First-principles data

Task: estimate the GGA-PBEsol result for InGaAl₂O₆ (space group R3) (+1.5% uniaxial strain parallel to [112̄0]).
Answer: energy relative to the unstrained structure 1.964 meV per atom and σ (uniaxial, tension positive) 4.550 GPa

Q: What does GW (G0W0 from PBE) give for W₂S₃Se (space group P2₁/m)?
A: The computed band-gap energy is 1.34 eV.